GGA-PBEsol gives neutral Al$_{Y}$ in Mg-Y-Sc-Al compound MgYScAl (space group F$\bar{4}$3m) (32-atom supercell, referenced to the pure elements) a formation energy of 0.89 eV.